DFT results

crystal  system  functional  remark  result
polar orthorhombic (Pca21) HfO2 with Ca on 6.25% of the cation sites and compensating vacancies on 3.12% of the O sites  (111) film at -2% biaxial strain, one quasi-random Hf30Ca2O62 cell, single domain, axis 1 the long one and 3 along the polarization as counted from fluorite  r²SCAN  not checked against measurements  elastic tensor component C11 398 GPa; elastic tensor component C22 389 GPa; elastic tensor component C33 392 GPa; elastic tensor component C23 134 GPa; elastic tensor component C13 132 GPa; elastic tensor component C12 164 GPa
(Ca, Sn)-codoped w-AlN with Ca on 8.33% and Sn on 8.33% of cation sites  stress-free, one quasi-random Al40Ca4Sn4N48 cell, single domain  r2SCAN+rVV10  not checked against measurements  elastic tensor component C11 339 GPa; elastic tensor component C12 131 GPa; elastic tensor component C13 110 GPa; elastic tensor component C33 316 GPa; elastic tensor component C44 99 GPa
wurtzite Al0.75Sc0.25N with 8.33% Y on the cation sublattice  (0001) film at +2% biaxial strain, one quasi-random Al32Sc12Y4N48 cell, single domain  r2SCAN+rVV10  not checked against measurements  elastic tensor component C11 276 GPa; elastic tensor component C12 134 GPa; elastic tensor component C13 125 GPa; elastic tensor component C33 188 GPa; elastic tensor component C44 109 GPa
wurtzite AlN with Be on 12.5% of the cation sites and Hf on 12.5% of the cation sites  stress-free, one quasi-random Al36Be6Hf6N48 cell, single domain  LDA  not checked against measurements  elastic tensor component C11 342 GPa; elastic tensor component C12 150 GPa; elastic tensor component C13 133 GPa; elastic tensor component C33 274 GPa; elastic tensor component C44 108 GPa